DFT results

Within DFT (r2SCAN), an In atom (bonded to 5 O; to 6 O without the defect; 3.27 Å from the defect) at an O vacancy holding one H (charge -1; as H on metal; the missing O was bonded to 2 In and 1 Zn; nearest metals In at 1.9 Å, Zn at 2.2 Å, In at 2.2 Å, Ga at 3.3 Å and Ga at 3.6 Å) in InGaZnO$_4$ in the amorphous phase (remark: not checked against measurements; a learned potential made the glass; it may ionize in a larger cell; metals trap two of the electrons, and in HSE06 such forms are almost never as stable as charge +1; includes a lasting rearrangement of the glass; without the cell's charged background, about 0.2 eV higher per unit of positive charge; with the core hole its sign may differ) is found to have an initial-state In 1s binding-energy shift (relative to its element's mean in the defect-free film) of 0.14 eV and an initial-state In 1s binding-energy shift (relative to the same atom without the defect) of 0.20 eV. F on O's site in amorphous In-Ga oxide (In:Ga = 2:1) (at an O site originally bonded to In at 2.16 Å, In at 2.17 Å, In at 2.25 Å, In at 2.30 Å, Fermi level at the conduction band minimum, against ½F2 and ½O2) was studied in HSE06 (relaxed in HSE06) (remark: a learned potential made the glass; not checked against measurements; one site in one model; may include the glass's own relaxation; includes a lasting rearrangement of the glass), where its formation energy (charge -1) equals 1.40 eV. La-substituted GaN in the layered hexagonal phase, kept flat, with La at 16.7% cation-site occupancy (epitaxially strained to the (0001) plane of the wurtzite phase at 0% biaxial strain, single Ga$_{40}$La$_8$N$_{48}$ SQS) was studied in HSE06 on r2SCAN+rVV10 geometries (remark: not checked against measurements), where its highest filled level relative to the wurtzite film's (aligned at the anions) equals 0.18 eV and its lowest empty level relative to the wurtzite film's (aligned at the anions) equals -0.17 eV. Within r2SCAN+rVV10, wurtzite Al$_{0.67}$Sc$_{0.33}$N:Mg (12.5% of cation sites) with compensating N vacancies (4.17% of N sites) (σ = 0, monodomain, single SQS configuration, Al$_{26}$Sc$_{16}$Mg$_6$N$_{46}$) (remark: not checked against measurements) is found to have a piezoelectric constant e33 of 2.81 C/m², a piezoelectric constant e31 of -0.65 C/m², a piezoelectric constant e15 of -0.24 C/m² and a piezoelectric constant e31,f of a clamped film of -2.79 C/m². Within r2SCAN+rVV10, bis(dimethylamino)dimethylsilane adsorbed on Cu$_2$O(100) with bridging OH at an areal density of 5.6/nm², standing in for copper's native oxide (1.43 nm² surface unit cell) (remark: not checked against measurements) is found to have a molecular adsorption energy (negative if bound) of -1.06 eV. Sodium in an interstitial position ($\mathrm{Na_{i}}$) in alpha-quartz SiO$_2$ (M$_{tot}$ = 1 μ_B at q = 0, M$_{tot}$ = 0 μ_B at q = -1, metastable state at q = 0) was studied in DD-r2SCAN + one-dimensional multiphonon theory with HSE06 coupling (remark: one charge is never the lowest (negative U); near or past the s-wave limit, so it only shows fast capture; such values missed their lab check badly, and real capture can be far faster), where its direct multiphonon capture cross-section at 300 K (electron capture at charge 0) equals 1.8e-14 cm². a 5-layer stack of MoS2 in AbA BcB CaC AcA BaB stacking (bottom-up stacking notation, uppercase anions) was studied in rev-vdW-DF2 (remark: not checked against measurements), where its lattice constant (fixed at the lone layer's) equals 3.163 Å, its interlayer binding energy (per interface) equals 22.69 meV/Å², its electrostatic potential step (vacuum above minus below) equals -63.0 mV and its out-of-plane 2D polarization (positive upward) equals -0.558 pC/m. The reaction H* + H* → H2(g) (recombinative desorption) at the two atoms of one dimer (Ge-H and Ge-H) on otherwise clean Ge (001)-2×1 surface with −3.0% in-plane lattice strain (surface cell area 2.41 nm²) was studied in HSE06-D3(BJ)//r2SCAN+rVV10 (remark: r2SCAN+rVV10 missed its lab check on barriers; a higher saddle may lie on the way; other bonds change too; the surface rearranged as it relaxed), where its activation barrier equals 1.97 eV and its reverse barrier (from the adsorbed products) equals 0.90 eV. adsorbed CF$_3$ on hydroxylated alpha-Al$_2$O$_3$(0001), 15.3 bridging OH/nm² (molecular adsorbate, areal density 0.73 nm⁻²) was studied in RPBE-D3//r2SCAN+rVV10 (remark: not checked against measurements), where its adsorption energy (negative if bound) equals -0.22 eV. CHNH(ads) → CNH(ads) + H(ads) on Al-terminated Al$_3$Ta(110) was studied in harmonic transition-state theory on rev-vdW-DF2 (remark: this method missed its lab check on barriers), where its log10 of the forward rate constant in s⁻¹ (200 °C) equals -0.4, its log10 of the forward rate constant in s⁻¹ (300 °C) equals 2.0, its log10 of the forward rate constant in s⁻¹ (400 °C) equals 3.7 and its log10 of the backward rate constant in s⁻¹ (300 °C, per site at unit coverages) equals 8.6. A C atom (in C6H5S; bonded to 2 C and S, and to W of the surface) of reacted PhSH (split into C6H5S (on W) and H (on W)) on pristine W(110) (θ = 0.88 nm⁻²) was studied in r2SCAN on r2SCAN+rVV10 geometries (remark: other products may be lower), where its Bader charge of C (ground state) equals -0.34 e, its Bader charge of C (with the core hole, counting its charge) equals -1.23 e and its adsorbate's gain of Bader electrons with the core hole (which overstates the charge transfer) equals 0.98. Within RPBE, Ga2O3 (C2/m) (β-gallia-type structure, axes b < c < a, β = 104°, in tension along [010], other stresses relaxed) is found to have a true tensile stress (at 1% tensile strain) of 2.24 GPa, a true tensile stress (at 2.5% tensile strain) of 5.31 GPa, a true tensile stress (at 5% tensile strain) of 9.66 GPa and a true tensile stress (at 7.5% tensile strain) of 13.1 GPa. An oxygen–beryllium divacancy (VO–VBe) in wurtzite BeO (most stable configuration of each charge state) was studied in DD-r2SCAN (remark: not checked against measurements), where its relaxation volume (charge -1, Fermi level at the valence band top) equals 2.7 Å³, its relaxation volume (charge -1, Fermi level at the conduction band bottom) equals -5.4 Å³, its slope of the formation energy with tensile biaxial strain in the (001) plane (charge -1, Fermi level at the valence band top) equals -127 meV/%, its slope of the formation energy with tensile strain under uniaxial stress along [100] (charge -1, Fermi level at the valence band top, minimum over orientations) equals -49 meV/% and its slope of the formation energy with tensile strain under uniaxial stress along [100] (charge -1, Fermi level at the valence band top, maximum over orientations) equals -47 meV/%. Within ωB97M-V/SMD//B3LYP-D4 with 12 explicit outer waters and a learned potential's vibrations, the aqueous conversion of [Al(C2H7O7P2)(H2O)4]²⁺ (octahedral, singlet, ligand bound by 2 phosphoryl O, protonated at alcohol O and phosphoryl O ×3) to [Al(C2H7O7P2)(H2O)5]²⁺ (octahedral, singlet, ligand bound by 1 phosphoryl O, protonated at alcohol O and phosphoryl O ×3) (balanced by liquid water; ligand, in any protonation state: 1-hydroxyethane-1,1-diphosphonate) (remark: not checked against measurements; unsure by about 10 kJ/mol) is found to have a standard Gibbs energy change at 25 °C of 7.0 kJ/mol. gaseous AsHF2 (name: difluoroarsine) was studied in ωB97X-D3(BJ), where its As-H distance equals 1.532 Å, its As-F distance (center to ligand) equals 1.735 Å, its F-As-F angle equals 97 degrees and its F-As-H angle equals 94 degrees. Within HSE06 on r2SCAN geometries, an O atom (bonded to 3 In and 1 Zn; 3.94 Å from the defect) at interstitial H (charge -1; as a hydroxyl; nearest metals In at 2.6 Å, In at 2.7 Å, In at 3.0 Å, Zn at 3.0 Å and In at 3.2 Å) in In-Ga-Zn oxide (amorphous, 4:2:3 metal atomic ratio) (remark: such values missed their lab check; a learned potential made the glass; metals trap two of the electrons, and in HSE06 such forms are almost never as stable as charge +1) is found to have a quadrupole coupling C_Q of ¹⁷O of -3.52 MHz. Within transition-state theory on rev-vdW-DF2//r2SCAN+rVV10, the reaction H* + H* → H2(g) (recombinative desorption) at neighbouring atoms of two dimers in one row (Si-H and Ge-H) on otherwise clean Si0.75Ge0.25(001)-2×1, strained to the lattice of Si (−1.0%) (2.36 nm² cell) (remark: r2SCAN+rVV10 missed its lab check on barriers; one random arrangement of the alloy) is found to have a log10 of the rate constant of crossing the barrier in s⁻¹ (400 °C) of 3.2, a log10 of the rate constant of crossing the barrier in s⁻¹ (600 °C) of 5.5, a log10 of the rate constant of crossing the barrier in s⁻¹ (800 °C) of 7.0 and a log10 of the rate constant of crossing the barrier in s⁻¹ (1000 °C) of 8.0. Within transition-state theory on optB88-vdW//r2SCAN+rVV10, the reaction Ti(NMe2)4 → C8H23N4Ti* + H* (by C-H scission; Ti(NMe2)4 = tetrakis(dimethylamido)titanium) at a full inhibitor layer of aniline (bound by aniline → C6H6N* + ½ H2; 1.9 per nm²), less one molecule per cell, on bare Ru(0001) surface (lateral cell area 1.57 nm², under 10 Pa of gas) (remark: not checked against measurements; with estimated vibrations) is found to have a log10 of the net rate per site in s⁻¹, ignoring competing reactions (150 °C) of 4.2, a log10 of the net rate per site in s⁻¹, ignoring competing reactions (250 °C) of 4.2 and a log10 of the net rate per site in s⁻¹, ignoring competing reactions (350 °C) of 4.1. the gas-phase reaction CH2ICHO → CH2CO + HI was studied in rev-vdW-DF2//PBE0-D3(BJ) (remark: not checked against measurements), where its reaction enthalpy at 298 K equals 48.8 kJ/mol. Within DFT-PBEsol, wurtzite AlN with Lu on 4.17% of the cation sites (stress-free, one quasi-random Al46Lu2N48 cell, lowest unconstrained path found for polarization reversal in 48 formula units) (remark: not checked against measurements) is found to have a switching barrier of 84.3 meV per formula unit. Within r2SCAN-D4/SMD//B3LYP-D4, aqueous Si-C scission with HF$_2$⁻ as the etching species (Si(NH$_2$)$_3$-CH$_2$SiH$_3$ cluster for SiCN) (with 3 extra explicit water molecules and 1 M etchant, via an associative route) (remark: this method missed its lab check) is found to have a Gibbs energy of the reactant complex relative to the separated reactants (25 °C) of 8.0 kJ/mol, a Gibbs energy of the first transition state relative to the separated reactants (Si-F forms, 25 °C) of 22.2 kJ/mol, a Gibbs energy of the first intermediate relative to the separated reactants (adduct, 25 °C) of -25.7 kJ/mol, a Gibbs energy of the second transition state relative to the separated reactants (Si-O forms and H transfer, 25 °C) of 59.2 kJ/mol, a Gibbs energy of the second intermediate relative to the separated reactants (adduct, 25 °C) of -14.6 kJ/mol and a Gibbs energy of the third transition state relative to the separated reactants (Si-C breaks and H transfer, 25 °C) of 81.2 kJ/mol. A surface Co atom (bonded to 9 Co, and to Br of the adsorbate; 0.1 Å above the adsorbate-free surface's top heavy atom; one of 3 alike) beside reacted HBr (split into Br (on Co) and H (on Co)) on pristine Co(0001) (θ = 1.19 nm⁻²) was studied in RPBE ΔSCF on r2SCAN+rVV10 geometries (remark: its calibration, in a metal, may not carry over; other products may be lower; about the mean of a spin-split line), where its core-level Co 2p3/2 binding energy (from the Fermi level, calibrated to one measured line) equals 778.09 eV. Within DFT (r2SCAN), a palladium substitutional on zirconium (PdZr) in tetragonal O2 Zr1 (P4$_2$/nmc, tetragonal) (remark: the spin is unsure) is found to have a unpaired electrons (charge -4) of 0.0, a local moment on the Pd atom (charge +6, in its PAW sphere) of 0.38 μB, a local moment on the Pd atom (charge +3, in its PAW sphere) of 0.06 μB and a local moment on the Pd atom (charge -3, in its PAW sphere) of 0.71 μB. Within r2SCAN-D4//ωB97X-D3(BJ), the gas-phase dissociation SiMe3(OCH2CF3) → SiMe2(OCH2CF3) + CH3 (remark: not checked against measurements) is found to have a bond dissociation energy at 0 K of 3.67 eV.